Simulation summary

We ran PET-OMAD-S (machine-learned potential) on InAlPSb in P3m1 (remark: without LO-TO splitting) and found that its highest-frequency Γ mode without LO–TO splitting is 348 cm⁻¹.